First-principles data

[r2SCAN molecular dynamics] H-terminated Si(111) (initially one H per surface Si) with 5.2 H atoms per nm² replaced by F, recoil ejection of F from the surface, outermost F coordinated to 1 Si of the surface, one run after a 6.702 eV kick straight out along the normal, lateral cell area 1.15 nm², 0 K: height of the F atom above its initial position at 6.86 fs = 0.53 Å, height of the F atom above its initial position at 15.21 fs = 1.06 Å, height of the F atom above its initial position at 24.21 fs = 1.50 Å, height of the F atom above its initial position at 37.71 fs = 2.02 Å, height of the F atom above its initial position at 54.21 fs = 2.54 Å, height of the F atom above its initial position at 72.21 fs = 3.02 Å